{"compound": "cassiterite (tin(IV) oxide)", "system": "Ga–vacancy defect pair (Ga_Sn–V_O), charge +2, spin 1/2, about Cs symmetry, nucleus: Sn with 6 O at 2.05 to 2.11 Å, 4.7 Å from the atom with the most spin, mean of 2 alike", "method": "r²SCAN on HSE06 geometries", "remark": "the isotropic part lacks core polarization", "isotropic component of the tin-119 hyperfine tensor [MHz]": 35.1, "axial component b of the tin-119 hyperfine tensor (A∥ = A_iso + 2b) [MHz]": -1.28}
{"compound": "zincblende indium monophosphide", "space_group": "F-43m, #216", "system": "interstitial C (C_i), neutral defect with 2 unpaired electrons", "method": "PBEsol (partly with r²SCAN force constants) + T-matrix and Boltzmann transport", "remark": "the same calculation in r2SCAN missed its lab check; leaves out scattering by the defect's spin or reorientation", "defect concentration for a 10% reduction in lattice thermal conductivity at room temperature [cm⁻³]": 1.7e+18, "defect concentration for a 50% reduction in lattice thermal conductivity at room temperature [cm⁻³]": 3.9e+19}
{"compound": "bare AlN(10-10)", "system": "Si atom (in H7NSi3; bonded to 3 H and N) of reacted trisilylamine (split into H7NSi3 (on N) and 2 × H (on Al)), coverage 1.08 per nm²", "method": "HSE06 ΔSCF on r²SCAN+rVV10 geometries", "remark": "its lab check passed, but had no case like this; other products may be lower", "Si 2p3/2 core-level binding energy (CLBE, from the surface's pre-adsorption vacuum level, aligned to one measured peak) [eV]": 106.30}
{"compound": "magnesium cluster (n = 3) on a bare TiC(100) substrate", "system": "lowest-energy 2D structure, lying flat", "method": "r²SCAN+rVV10", "shortest Mg-Mg internuclear distance in the cluster [Å]": 2.87, "nearest-neighbour distance to surface C [Å]": 2.16, "cluster net charge from Bader analysis [e]": 1.93, "net Hirshfeld spin moment of the cluster [Bohr magnetons]": 0.0, "adhesion energy relative to the free cluster frozen in its supported geometry (positive = bound) [eV]": 4.66}
{"compound": "Ga vacancy near the SiO2/GaN interface, polar faces", "system": "3.9 Å deep in GaN from interface 2, the N-polar (000-1) face of GaN in contact with SiO2, 4-fold N coordinated", "method": "TASK", "remark": "one site in one model; a metastable level in HSE06; the defect moves or rebonds away from this site; not converged with the cell's size; the same calculation in HSE06 missed its lab check", "defect transition level (+2/+1) above EV of GaN [eV]": 0.69}
{"compound": "rutile (titanium(IV) oxide)", "system": "Co at the Ti position (Co_Ti)", "method": "r²SCAN with HSE06 band edges", "remark": "this method missed its lab check", "maximum stable charge state, q_max [e]": 1, "lowest stable charge state q [e]": -3}
{"compound": "hydroxylated (1-102) surface of α-Al2O3 with OH coverages of 4.1 nm⁻² (terminal) and 4.1 nm⁻² (bridging)", "system": "surface Al atom (bonded to 5 O, and to O of the adsorbate; 1.7 Å below the adsorbate-free surface's top heavy atom) beside intact adsorbed MeOH, surface coverage 0.82 nm⁻²", "method": "r²SCAN on r²SCAN+rVV10 geometries", "net Bader charge of the aluminum atom in the ground state [e]": 2.51, "net Bader charge of the core-ionized aluminum atom, core-hole charge included [e]": 2.97}
{"compound": "o-hafnium(IV) oxide", "space_group": "Pca2_1, #29", "system": "N–Ti defect pair (N_O–Ti_Hf), charge 0, spin 1/2, on the O site with 3 Hf at a mean 2.10 Å, about C1 symmetry, nucleus: Ti with 1 N at 1.94 Å and 6 O at 2.03 to 2.28 Å, part of the defect, 1.94 Å from the atom with the most spin", "method": "HSE06", "remark": "transition-metal guests' couplings missed their lab check; this charge is never the stable one; the electron may be partly the host's own", "⁴⁷Ti Fermi contact term a_iso [MHz]": 4.56, "axial component of the ⁴⁷Ti hyperfine tensor, (A∥ − a_iso)/2 [MHz]": 0.36}
{"compound": "the reaction cyclo[CH(O)CHCHCHCHCH]* → CHCHCHCHCHCHO* on Rh(100)", "method": "rev-vdW-DF2", "remark": "this method missed its lab check", "energy barrier for the surface reaction from the adsorbed initial state [eV]": 0.92}
{"compound": "β-Si3N4(0001) with 6.0 NH2/nm² and 6.0 NH/nm²", "system": "band of the antisymmetric Hf-N stretch of N bonded to two C and Hf (mixed with the rock of CH3 bonded to N; one mode per cell) at the reacting site after the step N-H* + Hf(NMe2)4 → N-Hf(NMe2)3* + HNMe2, A_cell = 1.5 nm²", "method": "rev-vdW-DF2", "remark": "the product may have lower forms", "mean length of the bonds involved in the stretch [Å]": 2.080}
{"compound": "gaseous V(tBu)Cl3", "system": "name: (tert-butyl)trichlorovanadium", "method": "ωB97M-V//ωB97X-D3(BJ)", "remark": "not checked against measurements", "vertical ionization potential [eV]": 8.69, "adiabatic ionisation energy to the rearranged cation [eV]": 7.95, "vertical first electron affinity [eV]": 2.65, "adiabatic electron affinity including structural rearrangement of the anion [eV]": 3.34, "vertical electron detachment energy of the rearranged anion [eV]": 3.80}
{"compound": "germanium", "space_group": "Fd-3m, #227", "system": "Se substituting for Ge at the 30° Shockley partial, Burgers vector 1/6⟨112⟩, line along ⟨110⟩, glide plane (111), core structure: glide set, with its core atoms paired along the line, one defect per 16.1 Å of line", "method": "r2SCAN", "remark": "this method missed its lab check in Si", "defect–dislocation binding energy at midgap EF, q = 0 at the core and q = +1 in the bulk, positive for attraction [eV]": 0.92, "Eb to the dislocation (q = 0, Eb > 0 attractive) [eV]": 1.11}
{"compound": "bulk GaP (F-43m) in which Be substitutes for 6.25% of the Ga (N_Be = 1.5×10²¹ cm⁻³)", "system": "neutral dopants on a regular lattice, r2SCAN cell of the dopant-free crystal, SOC off", "method": "HSE06 on r²SCAN geometries", "remark": "not checked against measurements", "distance of EF below the VB edge [eV]": 0.339, "EC − EF [eV]": 2.574}
{"compound": "titanium disilicide", "space_group": "Fddd, #70", "system": "vacancy-mediated Co diffusion, initial configuration Co on Si site plus V(Si), ground-state pair has Co shifted to the Ti site, cell axes ordered a < b < c", "method": "optB86b-vdW on r²SCAN geometries", "remark": "not checked against measurements; an upper bound; activation energies built on it missed their lab check", "diffusion barrier along [1-10] [eV]": 1.03, "Em (3D), upper bound [eV]": 1.12, "peak energy of the highest impurity–vacancy exchange step, measured from the most strongly bound impurity–vacancy pair [eV]": 0.84}
{"compound": "diamond cubic elemental silicon", "space_group": "Fd-3m, #227", "system": "Cl on a lattice site (Cl_Si), charge 0, spin 1/2, about C1 symmetry, nucleus: Cl with 1 Si at 2.15 Å, part of the defect, 3.02 Å from the atom with the most spin", "method": "HSE06", "remark": "may be spin-contaminated", "eQV_zz/h for ³⁵Cl [MHz]": -30.9, "quadrupolar asymmetry parameter ηQ": 0.34, "Voronoi spin population of the atom [electrons]": 0.061, "s contribution to the site's PAW-sphere spin magnetisation [electrons]": 0.002, "p contribution to the site's PAW-sphere spin magnetisation [electrons]": 0.027, "integrated d spin density inside the atomic PAW sphere [electrons]": 0.004}
{"compound": "Ta substituting for Mo in an isolated 2H-MoS2 monolayer biaxially compressed by 2%", "method": "HSE06", "remark": "not checked against measurements", "formation energy of the neutral defect, referenced to bcc Ta and bcc Mo [eV]": -0.07}
{"compound": "palladium", "space_group": "Fm-3m, #225", "system": "interstitial P diffusion", "method": "r²SCAN+rVV10 on rescaled r²SCAN geometries", "remark": "not checked against measurements; run without spin, though r2SCAN would give the crystal moments", "migration barrier for 3D diffusion without ZPE correction [eV]": 1.41, "migration energy Em for three-dimensional diffusion including r2SCAN ZPE [eV]": 1.38}
{"compound": "aqueous speciation reaction [Pt(OH)4(H2O)2] + NH3 = [Pt(NH3)(OH)4(H2O)] + H2O", "method": "DLPNO-CCSD(T)/CBS//B3LYP-D4 plus ωB97M-V/SMD solvation with no outer waters", "remark": "not checked against measurements, and ωB97M-V/SMD's mean absolute error on binding constants is 9.3 log units", "log K value for the reaction at 25 °C": 13.9}
{"compound": "(Zn, Zr) co-doped layered hexagonal GaN with 16.7% Zn and 16.7% Zr on the cation sites, layers held flat", "system": "Ga32Zn8Zr8N48 SQS supercell, one configuration, coherent with wurtzite (0001) at 0% biaxial strain", "method": "HSE06 on r²SCAN+rVV10 geometries", "remark": "this method missed its lab check", "calculated VBM–CBM gap (counting any defect levels) [eV]": 2.62}
{"compound": "zirconium(IV) carbide", "space_group": "Fm-3m, #225", "system": "interstitial O diffusion, resting configuration: O substitutes for C and expels it, in 1 bar H2O + 1 bar H2, ideal dilute solution without compound formation", "method": "r²SCAN + harmonic transition-state theory", "remark": "not checked against measurements; reaching this path from the most stable site may cost more", "log₁₀ of the permeability Φ (atoms m⁻¹ s⁻¹) at 100 °C": -23.8, "log₁₀ of the permeability Φ (atoms m⁻¹ s⁻¹) at 400 °C": -4.0, "log₁₀ of the permeability Φ (atoms m⁻¹ s⁻¹) at 800 °C": 5.3}
{"compound": "atomic N overlayer on TiSi(210) with mixed Si/Ti termination", "system": "axes b < c < a, 5.1 N atoms/nm²", "method": "BEEF-vdW on rescaled rev-vdW-DF2 geometries", "remark": "the same calculation in rev-vdW-DF2 missed its lab check on pure metals", "⟨E_ads⟩ per N, reference NH3(g) − 3/2 H2(g), negative if exothermic [eV]": -0.15}
{"compound": "amorphous Si2N2O with 1.7 NH2, 3.4 OH and 3.4 NH per nm²", "system": "O atom (in O4Ru; bonded to Ru, and to Si of the surface; one of 2 alike) of reacted RuO4 (turned into H2NO4Ru (with NH2 from the slab, on Si)), coverage 0.85 per nm²", "method": "r²SCAN+rVV10", "remark": "one small patch, and a learned potential made the glass; the surface is metastable, as it has a lower form; other products may be lower", "interatomic distance between bonded O and Ru atoms [Å]": 1.98, "oxygen–silicon bond distance to the surface [Å]": 1.65, "height above the topmost non-hydrogen atom of the adsorbate-free surface [Å]": -0.1}
{"compound": "Mg-atom interstitial in amorphous SiCN:H film material with hydrogen concentration of 21 at.%", "system": "charge +2, Fermi level at the gap centre, ⟨lowest-energy site⟩ averaged over the simulation cells", "method": "r2SCAN", "remark": "not checked against measurements; the glass is a bond-switching model; the guest binds to a flaw of the glass in some cells", "dissolution energy relative to bulk Mg [eV]": -0.32, "solution energy with a gas-phase Mg atom as reference [eV]": -2.03}
{"compound": "cubic zinc monosulfide", "system": "Sn at the S position (Sn_S), optimal growth conditions for doping, Sn at 0 eV and S at -1.97 eV on a chemical-potential scale where the pure elements are 0", "method": "r²SCAN with HSE06 band edges", "remark": "an unsure finite-size correction; not checked against measurements", "formation energy (charge +4, Fermi level at VBM) [eV]": -0.32, "formation energy (charge +3, Fermi level at VBM) [eV]": 0.22}